| formula | theory | remark | VBO (film relative to the substrate) [eV] | CBO (film relative to the substrate) [eV] |
|---|---|---|---|---|
| antifluorite Be2C(111) with a hexagonal WS2(0001) overlayer, coincidence cell 2 | r2SCAN+rVV10 with HSE06 band edges | - | -0.595 | -1.00 |
| hexagonal LiO(0001) with an orthorhombic PbO(100) overlayer | r2SCAN+rVV10 with HSE06 band edges | - | -1.02 | -2.48 |
| Immm CsS(011) on I41/amd YVO4(100) | r2SCAN+rVV10 with HSE06 band edges | - | 3.63 | 1.88 |
| F-43m TiCoSb(110) on R-3 Ba2BiSbO6(11-20) | r2SCAN+rVV10 with HSE06 band edges | - | 1.05 | -0.253 |
| α-CaF2(111) with a rhombohedral RbHoO2(10-14) overlayer | r2SCAN+rVV10 with HSE06 band edges | 4f levels left out | 3.84 | -0.593 |
| R-3 CaPdF6(01-12) on P63mc ZnO(11-20) | r2SCAN+rVV10 with HSE06 band edges | - | -2.52 | -0.608 |
| rhombohedral BaTiF6(10-10) with an orthorhombic GeAsSe(001) overlayer | r2SCAN+rVV10 with HSE06 band edges | - | 4.48 | 0.122 |
| tetragonal InGaSb2(100) [zincblende (110)] with a SiO2(001) [I-42d] overlayer | r2SCAN+rVV10 with HSE06 band edges | - | -4.51 | 3.20 |